DFT results

GeSi₃C₃Sn (P3m1), (112̄0) slab, 8.3 Å film | LDA | surface energy per unit area: 1.07 J/m^2
In2GaNAs2 (Imm2), (100) surface, 5.8 Å film | PET-OMAD-S (machine-learned potential) | surface energy per unit area: 0.51 J/m^2